DFT results

Crystal; Space group; Case; Theory; Remark; Result
C14 HfFe2; P63/mmc; -; DFT-PBE; -; V/N 14.1 Å³ per atom
PbHgSeTe; P4/mmm, no. 123; -; DFT-PBEsol; -; "density of states within about 0.2 eV of the Fermi energy 0.284 states/eV per atom; mean carrier speed at the Fermi energy 6.496 10⁵ m/s"
Fe2Ni; I4/mmm, no. 139; -; WC; -; net magnetization 1.86 μB per atom
SnBr4; P2_1/c, no. 14; at 6 GPa; DFT (LDA); -; conduction-band effective mass 0.33 mₑ
Sc3AlN4; P-6m2, no. 187; -; DFT-PBEsol; -; "lowest zone-centre optic mode frequency (negative when imaginary) 189.8 1/cm; mean electronic dielectric constant ε∞ 7.200; mean long-wavelength refractive index 2.683"
Ga3AlAs3Sb; Cm, no. 8; +1.6% uniaxial strain along [001]; GFN1-xTB (tight binding); -; V/N 24.7 Å³ per atom
MgCdPb2O6; R3, no. 146; -; PET-MAD-S 1.6 (machine-learned potential); -; lowest zone-centre optic mode frequency (negative when imaginary) 98.80 1/cm
V5CoSb3; P63/mcm; -; DFT-PBE; -; formation energy per atom 0.03 eV/atom
K2PbSnO3; C2, no. 5; +1% biaxial strain in the (001) plane; PBE+D3(BJ); -; "total energy per atom referenced to zero strain 0.645 meV/atom; average in-plane stress (σxx + σyy)/2 (tensile > 0) 0.480 GPa"
ScTaN2; P6_3/mmc, no. 194; +4.5% shear strain between [0001] and [1-100]; DFT-PBE; -; density of states within about 0.2 eV of the Fermi energy 0.018 states/eV per atom
Sr2ZrTiO6; I4/m, no. 87; -2.25% uniaxial strain along [110]; DFT (r2SCAN); -; V/N 12.8 Å³ per atom
HfZr3O8; P-42m; +2% biaxial strain in the (001) plane, other dimensions held; DFT-PBEsol; -; "lowest zone-centre optic mode frequency (negative when imaginary) 38.97 1/cm; mean electronic dielectric constant ε∞ 5.498; mean long-wavelength refractive index 2.345; birefringence Δn (ne − no) -0.169"
TiSi3O8; Cmmm, no. 65; -; hybrid DFT (HSE06); -; calculated smallest valence-to-conduction band gap at the same k-point 3.567 eV
Ta3NbSe16I2; F222, no. 22; -; rSCAN; doubtful: it includes the strain energy of another functional's geometry; formation energy per atom -0.62 eV/atom
ScGaSe2Te; R3m, no. 160; -; optB88-vdW; -; formation energy per atom -0.99 eV/atom
In2GaAs3; P63mc; -1% biaxial strain in the (0001) plane; DFT (LDA); -; "total energy per atom referenced to zero strain 2.185 meV/atom; average in-plane stress (σxx + σyy)/2 (tensile > 0) -1.375 GPa"
PbSi5C6; Cm, no. 8; -; HSE06@PBE; -; calculated smallest valence-to-conduction band gap at the same k-point 1.876 eV
HgZn3Te4; P3m1; -; PBEsol+D3(BJ); -; V/N 28.3 Å³ per atom
Ga3N2Sb; P3m1; +1.5% biaxial strain in the (0001) plane; r2SCAN+rVV10; -; "total energy per atom referenced to zero strain 5.843 meV/atom; average in-plane stress (σxx + σyy)/2 (tensile > 0) 3.840 GPa"
CdMg2ZnS3Se; Cm, no. 8; -1.2% biaxial strain in the (001) plane; DFT-PBEsol; -; conduction-band effective mass 0.19 mₑ
CoNi2Si6; I4/mmm, no. 139; -0.5% biaxial strain in the (110) plane; DFT-PBE; -; "density of states within about 0.2 eV of the Fermi energy 0.163 states/eV per atom; total energy per atom referenced to zero strain 0.409 meV/atom; average in-plane stress (σxx + σyy)/2 (tensile > 0) -1.023 GPa"
Na2SnPbI6; P4/m, no. 83; -; HSE06@PBE; -; calculated smallest valence-to-conduction band gap at the same k-point 1.493 eV
Zr2P2ClBr; -; sheet, +1% biaxial strain in its plane; PET-OMat-S (machine-learned potential); -; "total energy per atom referenced to zero strain 0.820 meV/atom; average in-plane stress (tensile positive) 0.565 N/m"
RuNiCu2; Cm, no. 8; +2% biaxial strain in the (100) plane; PET-OMat-S (machine-learned potential); -; V/N 12.5 Å³ per atom
ScLuAl2O6; I-42m, no. 121; -; DFT-PBE; doubtful: it includes the strain energy of another functional's geometry; formation energy per atom -3.11 eV/atom
Co5NiGe3Si3; Imm2; -; WC; doubtful: it includes the strain energy of another functional's geometry; formation energy per atom -0.23 eV/atom
Mg2Cu4S3Te3; P3m1, no. 156; -; PET-OMat-S (machine-learned potential); -; "single-crystal elastic constant C44 7.94 GPa; VRH Poisson's ratio 0.413; polycrystalline P-wave velocity 3.844 km/s; aggregate shear-wave velocity VS 1.481 km/s; Debye temperature (elastic) 175.2 K"
Pd2Ni2PtSi3; Pm, no. 6; -; DFT-PBEsol; -; V/N 13.5 Å³ per atom
Ni3Sn2In2; C2/m; -; optB88-vdW; -; calculated band gap 0.00 eV
BaAl2SnO6; I-42m; -; DFT-PBEsol; -; "unit-cell edge length a 5.400 Å; lattice parameter c 7.525 Å; theoretical density 6.145 g cm⁻³; mean nearest-neighbour distance 2.023 Å"
WTiSSe3; P3m1; +1% biaxial strain in the (0001) plane; DFT (LDA); -; V/N 19.7 Å³ per atom
CuPt-type InAlP2; -; -; PET-OMAD-S (machine-learned potential); -; V/N 22.8 Å³ per atom